We ran RPBE + harmonic transition-state theory on rescaled r2SCAN geometries and vibrations on one sulfur atom introduced into the amorphous Ti42Si8N50 structure (mean over cells, no tunneling) (remark: not checked against measurements; the glass itself settled at a site, which makes this unsure; a most stable site has a host atom moved to another place, and a lower one may have been missed; mostly host atoms move at a saddle, so the prefactor is poor; a cell of the glass isn't fully settled; the settled glass's own saddles weren't calculated, which makes the barrier unsure; a site's energy may be too low, if the glass itself settled; for H in metallic glasses such barriers are mostly above the measured ones; a learned potential made the glass; may be off by several orders of magnitude) and found that its log10 of the diffusivity in m²/s (25 °C) is -65.9, its log10 of the diffusivity in m²/s (100 °C) is -54.0 and its log10 of the diffusivity in m²/s (400 °C) is -32.9.